formula	space group	method	density of states within about 0.2 eV of the Fermi energy [states/eV per atom]
orthorhombic tantalum disilicide	Cmcm, orthorhombic	r²SCAN-L	0.386